According to r²SCAN-D4//ωB97X-D3(BJ), the vapor-phase conversion of ScCl3 to Sc(N(CH3)2)Cl2 by protonolysis with HN(CH3)2 (byproduct HCl) (remark: the same calculation in ωB97M-V missed its lab check on transition metals' reaction enthalpies) has a ΔH_rxn at 298 K of 78.3 kJ mol⁻¹. According to DFT-r2SCAN, a-C:H (36% H) containing one added Zn atom (charge 0, mean over cells' lowest sites) (remark: this method missed its lab check; the glass is a bond-switching model) has a shortest interatomic distance from Zn of 1.52 angstrom.